low-density a-InGaZnO₄ (ρ = 5.24 g/cm³), O atom (bonded to 1 In, 1 Ga and 1 Zn; 3.10 Å from the defect) at interstitial H (charge -1; as H on metal; nearest metals Ga at 1.6 Å, In at 2.0 Å, Ga at 2.9 Å, Ga at 3.1 Å and Ga at 3.1 Å) by LAK on r²SCAN geometries (remark: such values missed their lab check; a learned potential made the glass; usually not the lowest form at this charge) → ¹⁷O quadrupole coupling C_Q (eQV_zz/h) 4.72 MHz